Calculated properties

At the r²SCAN level, SrLaB12 (space group Fm-3m) shows an interband part of Im ε(ω) at a photon energy of 3 eV of 7.1 and an interband part of Im ε(ω) at a photon energy of 5 eV of 7.7.